Calculated properties

1. tetragonal AgAl3As2Se2 (P-4m2, no. 115): r²SCAN energy above hull 18 meV/atom, cohesive energy 3.72 eV/atom, density 4.33 g/cm³
2. trirutile zinc tantalate, substitutional N impurity at the O site (NO), site 4f at 0.31 0.31 0, in the growth that favours it most: r2SCAN with HSE06 band edges formation energy with Fermi level in mid gap 1.73 eV
3. marcasite-type ruthenium diphosphide (Pnnm, no. 58), substitutional S impurity at the P site (SP), in the growth that favours it most: r2SCAN with HSE06 band edges (remark: further charges may be stable) formation energy with Fermi level in mid gap 0.20 eV
4. zinc-blende indium phosphide, substitutional C impurity at the P site neighboring H in an interstitial position (C_P–H_i): HSE06 net spin moment (charge 0) 0 μB
5. monoclinic N6Sr5Ti2 (C2/c, no. 15), Ti monovacancy (VTi): HSE06 transition level above valence band (+2/+1) 1.61 eV, transition level below conduction band (+2/+1) 0.98 eV, transition level above valence band (-1/-2) 2.30 eV, transition level below conduction band (-1/-2) 0.29 eV, transition level above valence band (-2/-4) 2.47 eV, transition level below conduction band (-2/-4) 0.12 eV
6. tetragonal As4HgMgSn2 (I-4, no. 82), substitutional Li impurity at the Mg site (LiMg), in the growth that favours it most: r2SCAN+rVV10 with HSE06 band edges formation energy with Fermi level at valence band top (charge 0) 0.81 eV, formation energy with Fermi level at valence band top (charge -1) 0.82 eV
7. La3CuSiS7 (P63), Cu on La's site: r2SCAN with HSE06 band edges (remark: further charges may be stable) transition level above valence band (-1/-2) 1.03 eV, transition level below conduction band (-1/-2) 1.64 eV
8. Cd3ZnTe4 (I-42m), Al on Zn's site, in the growth that favours it most: r2SCAN+rVV10 with HSE06 band edges formation energy with Fermi level in mid gap -0.13 eV
9. orthorhombic N3ScY2 (Immm, no. 71), N monovacancy (VN), site 4j at 0.5 0 0.16: r2SCAN with HSE06 band edges (remark: further charges may be stable; By its imaginary polar vibration the perfect crystal would distort at 0 K, and these numbers are for the undistorted form; Its formation energy is below zero at every Fermi level, so either the crystal takes up this defect in bulk, or a competing phase that would limit it isn't listed) transition level above valence band (+3/+2) 0.27 eV, transition level below conduction band (+3/+2) 0.77 eV
10. Y2MoTiO7 (I41/a, no. 88), random solid solution: r2SCAN+U volume 12.1 Å³/atom
11. tetragonal MnO6Sr2Te(121) surface (I4/m, no. 87), terminated by a half-occupied layer of Te over SrO, from the bulk band edges: r2SCAN+U ionization energy 3.74 eV
12. orthorhombic CsGaCl4 (cesium tetrachlorogallate) (Pnma, no. 62), (001) surface, terminated by Cl over Cl and CsCl2, from the bulk band edges: r2SCAN+rVV10 ionization energy 8.17 eV
13. monoclinic FeTaO4 (iron(III) tantalate) (P2/c, no. 13), (010) surface, terminated by 2 O over Fe, from the bulk band edges: HSE06 ionization energy 7.98 eV
14. rhombohedral Ca3CoO6Rh(11-20) surface (R-3c, no. 167), terminated by 2 Ca over 2 O: r²SCAN surface energy 1.04 J/m2
15. X2-erbium monosilicate(001) surface, terminated by Er over O, O, O, Er and 2 O, from the bulk band edges: r²SCAN (remark: 4f levels left out) ionization energy 6.08 eV
16. tetragonal AgCdCuS4Si (I-4, no. 82), Cd monovacancy (VCd): r2SCAN with HSE06 band edges (remark: further charges may be stable) unpaired electrons (charge 0) 0.00, unpaired electrons (charge -1) 1, unpaired electrons (charge -2) 0.00
17. orthorhombic PtSeSn (Pca21, no. 29), substitutional Br impurity at the Se site (BrSe), in the growth that favours it most: r2SCAN with HSE06 band edges (remark: further charges may be stable) formation energy with Fermi level at valence band top (charge +1) 0.49 eV, formation energy with Fermi level at valence band top (charge 0) 1.13 eV
18. tetragonal AsBa2(101) surface (I4/mmm, no. 139), terminated by a half-occupied layer of Ba over As: r2SCAN+rVV10 outer atoms move out from slab middle (Ba) 0.83 Å
19. α-alumina (R-3c, no. 167), substitutional Ga impurity at the Al site neighboring a substitutional Zn impurity at the Al site (GaAl–ZnAl): PBE0 (remark: some electrons of Ga_Al–Zn_Al(-3) may be the host's own; some electrons of Ga_Al(-2) may be the host's own) binding energy (positive if they attract) (Ga_Al(-2) + Zn_Al(-1) → Ga_Al–Zn_Al(-3)) -0.72 eV
20. monoclinic CuInSTe(11-1) surface (Cc, no. 9), terminated by Cu over Te, from the bulk band edges: HSE06 electron affinity 4.43 eV
21. SrCaCuGeSi2 (Fmmm), (111) surface, ending in GeSi over SrCa: r²SCAN surface energy 0.97 J/m2
22. orthorhombic NbO5V(100) surface (Pnma, no. 62), terminated by O over V, from the bulk band edges: r²SCAN electron affinity 6.33 eV
23. rutile magnesium fluoride, substitutional Y impurity at the Mg site (YMg): r2SCAN with HSE06 band edges (remark: further charges may be stable) unpaired electrons (charge +1) 0.00, unpaired electrons (charge 0) 1
24. monoclinic InGaZnO4 (IGZO) (P2/m, no. 10), Ga-on-Zn antisite defect neighboring a substitutional N impurity at the O site (GaZn–NO), an ordered alloy: HSE06 (remark: Ga_Zn–N_O(+4) may not be converged; N_O(+5) may not be converged) binding energy (positive if they attract) (Fermi level at the valence band's top) -2.92 eV
25. monoclinic CeK3P2S8(100) surface (P21/c, no. 14), terminated by P over 2 S: r2SCAN+rVV10 calculated gap at face 0.77 eV
26. Al4CO4 (Cmc21), (110) surface, ending in Al over Al and CO2, from the bulk band edges: HSE06 electron affinity 0.90 eV
27. orthorhombic BaSnSr(101) surface (Pnma, no. 62), terminated by BaSn over Ba, from the bulk band edges: r²SCAN ionization energy 2.59 eV
28. alpha-FeP4 (P21/c), P vacancy, site 4e at 0.35 0.11 0.15: r2SCAN with HSE06 band edges (remark: further charges may be stable) transition level above valence band (+1/0) 0.89 eV, transition level below conduction band (+1/0) 1.15 eV, transition level above valence band (0/-1) 1.14 eV, transition level below conduction band (0/-1) 0.91 eV, transition level above valence band (-1/-2) 1.69 eV, transition level below conduction band (-1/-2) 0.35 eV
29. orthorhombic BaCuFO4P(100) surface (P212121, no. 19), terminated by O over O: r²SCAN outer atoms move out from slab middle (O) 0.02 Å
30. rhombohedral MnSiF6 (manganese fluorosilicate) (R-3, no. 148), (0001) surface, terminated by a half-occupied layer of Mn over 3 F: r2SCAN+U empty surface states below conduction bottom 0.17 eV, tensile surface stress averaged over directions -0.5 N/m
31. orthorhombic Ru5Sc6Si(100) surface (Cmmm, no. 65), terminated by Ru5Sc6Si over Ru5Sc6Si: r²SCAN outer atoms move out from slab middle (Si) -0.11 Å
32. K2CoCl4 (P21/c), (100) surface, ending in K over Cl, from the bulk band edges: HSE06 ionization energy 6.57 eV